SG4 gives CsLiHfBr4Cl2 [C2] a computed Eg of 3.55 eV.

DFT (LDA) gives SrZn2In [F-43m] a computed Eg of 0.00 eV.

HLE17 predicts that gamma-trisilicon tetranitride (+1.5% uniaxial strain along [111]) has a computed Eg of 4.14 eV. When unstrained Si3N4 (c (cubic), Fd-3m) is measured, the band gap is 4.8 eV.

HISS gives CaLa2Hg3 [P4/mmm] a computed Eg of 0.00 eV.

DFT-HSE06 gives ScCu4In [F-43m] a computed Eg of 0.00 eV.

PBE0 gives BaMg2O3 [Immm] (+1.6% biaxial strain in the (100) plane, other dimensions held) a computed Eg of 5.43 eV.

r2SCAN0 gives Pb2ZnSn3Se6 [C2/m] a computed Eg of 1.42 eV.

evGW0@r2SCAN predicts that tetragonal lead titanium oxide [P4mm] has a computed Eg of 3.51 eV.

vdW-DF-cx predicts that WTiMo2Te8 [Pmm2] (at 0.5 GPa) has a computed Eg of 0.00 eV.

DFT (LDA) predicts that Li2AgBiBr6 [R3] (+2% biaxial strain in the (0001) plane) has a computed Eg of 2.34 eV.

DFT-HSE06 gives Cs2SrZn2S4 [C2/m] a computed Eg of 3.43 eV.

DFT-PBEsol gives Ti5WAu2 [P-4m2] a computed Eg of 0.00 eV.

BLYP predicts that CrAg3Se4 [P-43m] has a computed Eg of 0.00 eV.

DFT-HSE06 predicts that PtNi4 [I4/m] (-1.5% uniaxial strain along [110]) has a computed Eg of 0.00 eV.

DFT-HSE06 gives RbNbS3 [Amm2] a computed Eg of 0.56 eV.

DFT-HSE06 gives GaAl2As3 [I-4m2] (at 1 GPa) a computed Eg of 2.08 eV.